Computed values

With HSE06 at r2SCAN's lattice, we obtain for interstitial C next to interstitial O in diamond cubic Si (space group Fd-3m) (charge +1, Cs symmetry, local vibrational mode: the 2nd highest of 4) a harmonic mode frequency ω (64-site supercell, Brillouin zone sampled at one point) of 796 cm^-1.

With PBEsol, we obtain for the band of the antisymmetric C-H stretch of CH2 bonded to C and N (mixed with the symmetric C-H stretch of CH3 bonded to C; 2 modes per cell) at the reacting site after the step O-H* + O-Hf(NEtMe)3* → (O)2Hf(NEtMe)2* + HNEtMe (earlier: Hf(NEtMe)4 binds at O-H and loses NEtMe as HNEtMe) on a-SiO2 terminated by OH at an areal density of 4.1 nm⁻² (cell covering 1.5 square nanometres) (remark: such values missed their lab check in r2SCAN+rVV10; one small patch, and a learned potential made the glass; the product may have lower forms) an ω_harm (intensity-weighted mean) of 2958 cm^-1.